According to r²SCAN molecular dynamics, a recoiling P atom in InP in F-43m (bonded to 4 In, 144-atom cell at 0 K, kicked along [-0.2 -1 -0.57], 29° from pointing at a bonded neighbour, on a line that passes 1.2 Å from the In atom 2.2 Å ahead) (remark: not checked against measurements) has an E_d (any lasting lattice damage) of 13.7 eV and a displacement threshold T_d for generating any Frenkel pair of 13.7 eV.